Calculated properties

crystal & space group & functional & remark & total magnetic moment per atom [μB/atom] \\
\hline
Ta2NiSi2 & C2/m & r²SCAN & - & 0.00 \\
Pb$_{11}$Cs$_{12}$GeBr$_{24}$Cl$_{12}$ & Cm & HSEsol & - & 0.00 \\
Fe$_{9}$Zr$_{2}$Hf & R$\bar{3}$m & r²SCAN & - & 1.50 \\
Y$_{3}$K$_{9}$Si$_{12}$O$_{32}$F$_{2}$ & P$\bar{1}$ & r²SCAN & - & 0.00 \\
ThOSe (thorium oxyselenide) & P4/nmm & optB86b-vdW & - & 0.00 \\
Pr$_{2}$H$_{4}$Te & R$\bar{3}$m & r²SCAN & 4f moments left out & 0.00 \\
Al$_{3}$ErBaSiO$_{3}$N$_{4}$ & P6$_{3}$mc & r2SCAN+rVV10 & 4f moments left out & 0.00 \\
tetragonal B2 Se4 Zn1 & I4̄, No. 82 & r2SCAN+rVV10 & - & 0.00 \\
SrNiF6 & R-3m & r2SCAN+U & - & 0.00 \\
MoSI & F-43m & r²SCAN & - & 0.00 \\
Ti$_{4}$HfB$_{5}$ & I4/m & r²SCAN & - & 0.00 \\
KAg2TaSe4 & Ama2 & r2SCAN+rVV10 & - & 0.00 \\